According to PBEsol on HSE06 geometries, Ag on C's site in C (Fd-3m) (charge -1, spin 1, about C3v symmetry, nucleus: C with 4 C at 1.52 to 1.55 Å, 3.93 Å from the atom with the most spin, mean of 6 alike) has an A_iso(¹³C) of 17.1 MHz, a b(¹³C) (where A∥ = a + 2b) of 1.85 MHz and an atomic spin population (Voronoi partitioning) of 0.031 electrons.

At the r²SCAN on HSE06 geometries level, a Rh interstitial defect in 4H-carborundum (4H polytype, charge +2, spin 1/2, about Cs symmetry, nucleus: C with 4 Si at 1.91 to 2.01 Å and 1 Rh at 2.20 Å, 2.2 Å from the atom with the most spin, mean of 2 alike) (remark: in a test radical the isotropic part was over 25% off the all-electron value) shows an A_iso(¹³C) of 9.79 MHz and a b(¹³C) (where A∥ = a + 2b) of 2.01 MHz.